At the r2SCAN level, Zr2MoReN4 (Pmn21) shows a net spin moment of 0.00 Bohr magnetons per atom. At the r2SCAN level, BaInAlSi (Ibca) shows a net spin moment of 0.00 Bohr magnetons per atom. According to r2SCAN, Rh4O3 (P321) has a net spin moment of 0.00 Bohr magnetons per atom. At the r2SCAN+rVV10 level, LaAg3SnO5 (C2/m) shows a net spin moment of 0.00 Bohr magnetons per atom. At the r2SCAN+rVV10 level, PtAlCrSe4 (C2/m) (remark: the magnetic order is undecided) shows a net spin moment of 0.04 Bohr magnetons per atom. According to r2SCAN+rVV10, HgBe3O4 (Pca21) has a net spin moment of 0.00 Bohr magnetons per atom. According to r2SCAN, ScPt2Sn (Fm-3m) has a net spin moment of 0.00 Bohr magnetons per atom. According to r2SCAN, ScHfPt6 (R-3m) has a net spin moment of 0.00 Bohr magnetons per atom.